When trigonal ordered In0.25Ga0.75As [P3m1] is calculated with r²SCAN, the cell volume per atom is 24.2 Å³ per atom.

We ran GGA-PBE on tetragonal Co2 Si2 Zr1 [I4/mmm] ((110) in-plane biaxial strain of -2%) and found that its cell volume per atom is 13.2 Å³ per atom.